Simulation summary

[DFT-PBEsol] Ti2W3 (R-3m), (0001) surface, 13.7 Å film: E_surf = 2.83 J m-2
[rev-vdW-DF2] SbAs3Te3 (Cm): V/N = 27.5 Å^3/atom
[DFT-PBEsol] Ge3PbSe2Sn4Te6 (Pm, monoclinic): energy relative to the composition-weighted average of Sn2Ge2SeTe3 and Sn2Pb2SeTe3 in their R3m forms = 4.248 meV atom⁻¹
[PET-OMat-S (machine-learned potential)] HfMgZnZr (P4mm, tetragonal): elastic stiffness coefficient c44 = 61.92 GPa, Poisson's ratio (Hill) = 0.268, polycrystalline longitudinal elastic wave velocity vl = 4.063 km s⁻¹, transverse sound velocity vt of the polycrystalline aggregate = 2.288 km s⁻¹, elastic-constant Debye temperature TD = 276.8 K
[DFT-r2SCAN] PdScSn (P-62m, hexagonal): ΔHf = -0.89 eV per atom
[DFT-r2SCAN] La8SiSb5 (I-4): electronic density of states near the Fermi level (within about 0.4 eV) = 0.877 states/eV per atom
[SevenNet-0 (machine-learned potential)] UAsS (P4/nmm), neutral As vacancy, 24-atom cell, from the pure elements: formation enthalpy = 1.13 eV
[DFT-HSE06] Br6GeRbSb (P312, trigonal), (11-20) surface plane, 3.6 Å thick: valence band maximum below the vacuum level = 6.50 eV
[DFT-r2SCAN] La3O9Sc2Y (Cm, monoclinic): a-axis length = 13.11 Å, b = 3.880 Å, c = 9.587 Å
[MACE-MPA-0 (machine-learned potential)] AlIrMn2 (F-43m, cubic): ΔHf = -0.38 eV per atom
[r2SCAN-L] AsCu3S4 (P-43m, cubic), Sn at the As position, 1 out of 4 (remark: doubtful: it includes the strain energy of another functional's geometry): ΔE_sub = -1.34 eV
[DFT-HSE06] zinc blende indium nitride, Se at the In position, 1 out of 16: calculated electronic gap between occupied and empty levels = 0.000 eV
[DFT-r2SCAN] BaAgSb (I41md), (100) surface, 4.7 Å film: calculated VBM–CBM gap = 0.91 eV
[DFT-r2SCAN] AsBi3La4O4Ti2Zn2 (Fmm2, orthorhombic) (remark: doubtful: the cell and its end members may not have kept one structure): energy relative to the composition-weighted average of La2TiZnAs2O2 and La2TiZnBi2O2 in their P-4m2 forms = 8.041 meV atom⁻¹
[PET-OMat-S (machine-learned potential)] CsGdMnSe3 (Cmcm, orthorhombic), I at the Se position (next to 2 Mn), 1 out of 18 (remark: not the ground state): ΔE_sub = 0.92 eV
[DFT-PBEsol] Fe3Ga (Cmcm, orthorhombic): magnetic moment = 1.60 μ_B/atom